When Ti_i in monoclinic ZrO2 (in the growth limit that most favours this defect) is calculated with r²SCAN with HSE06 band edges, the formation energy E_f of the defect with charge +1 for a Fermi level at the top of the valence band is -1.37 eV.

We ran r²SCAN with HSE06 band edges on Sr_La in Sr2LaGaO5 (Fmmm) (in the growth limit that most favours this defect) and found that its formation energy E_f of the defect with charge 0 for a Fermi level at the top of the valence band is 0.48 eV.

When Lu_W in Lu2WO6 (P2_12_12_1) (in the growth limit that most favours this defect) is calculated with r²SCAN with HSE06 band edges (remark: further charges may be stable), the formation energy E_f of the defect with charge -3 for a Fermi level at the top of the valence band is 11.26 eV.

When Gd on Sc's site in Ba2Sc2(B2O5)(BO3)2 (C2/c) (site 4a at 0 0 0, in the growth that favours it most) is calculated with r²SCAN with HSE06 band edges, the formation energy E_f of the defect with charge 0 for a Fermi level at the top of the valence band is 0.56 eV.

We ran r²SCAN with HSE06 band edges on N_O in Hf3ZrO8 (P-1) (2i site, fractional coordinates 0.05, 0.48, 0.62, growth regime where this defect forms most readily) and found that its formation energy E_f of the defect with charge +2 for a Fermi level at the top of the valence band is -0.06 eV, its formation energy E_f of the defect with charge 0 for a Fermi level at the top of the valence band is 2.52 eV and its formation energy E_f of the defect with charge -1 for a Fermi level at the top of the valence band is 3.99 eV.

We ran r²SCAN with HSE06 band edges on Mo_V in scheelite-type ScVO4 (in the growth limit that most favours this defect) and found that its formation energy E_f of the defect with charge +1 for a Fermi level at the top of the valence band is -2.71 eV and its formation energy E_f of the defect with charge 0 for a Fermi level at the top of the valence band is 0.45 eV.

We ran r²SCAN with HSE06 band edges on Fe on Hf's site in Sr3CaHf4O12 (Pm) (site 2c at 0.49 0.25 0.97, in the growth that favours it most) and found that its formation energy E_f of the defect with charge +1 for a Fermi level at the top of the valence band is -0.85 eV, its formation energy E_f of the defect with charge 0 for a Fermi level at the top of the valence band is 1.00 eV, its formation energy E_f of the defect with charge -1 for a Fermi level at the top of the valence band is 2.94 eV, its formation energy E_f of the defect with charge -2 for a Fermi level at the top of the valence band is 7.11 eV and its formation energy E_f of the defect with charge -3 for a Fermi level at the top of the valence band is 13.03 eV.

We ran r²SCAN with HSE06 band edges on Mo_i in Y6MoO12 (R-3) (in the growth limit that most favours this defect) (remark: further charges may be stable) and found that its formation energy E_f of the defect with charge +2 for a Fermi level at the top of the valence band is -2.64 eV.

When Sn_Bi in pucherite (BiVO4) (in the growth limit that most favours this defect) is calculated with r²SCAN with HSE06 band edges, the formation energy E_f of the defect with charge +1 for a Fermi level at the top of the valence band is -0.88 eV and the formation energy E_f of the defect with charge 0 for a Fermi level at the top of the valence band is 1.79 eV.

When Gd_Zr in beta-ZrNBr (in the growth limit that most favours this defect) is calculated with r²SCAN+rVV10 with HSE06 band edges, the formation energy E_f of the defect with charge +1 for a Fermi level at the top of the valence band is 2.02 eV, the formation energy E_f of the defect with charge 0 for a Fermi level at the top of the valence band is 1.92 eV and the formation energy E_f of the defect with charge -1 for a Fermi level at the top of the valence band is 2.04 eV.

We ran r²SCAN with HSE06 band edges on Ti_Zn in ecandrewsite (ZnTiO3) (in the growth limit that most favours this defect) (remark: further charges may be stable) and found that its formation energy E_f of the defect with charge +1 for a Fermi level at the top of the valence band is -2.68 eV.

When N on O's site in Ca3SiO (Pnma) (in the growth that favours it most) is calculated with r²SCAN with HSE06 band edges (remark: Its formation energy is below zero at every Fermi level, so either the crystal takes up this defect in bulk, or a competing phase that would limit it isn't listed), the formation energy E_f of the defect with charge 0 for a Fermi level at the top of the valence band is -0.13 eV and the formation energy E_f of the defect with charge -1 for a Fermi level at the top of the valence band is -0.13 eV.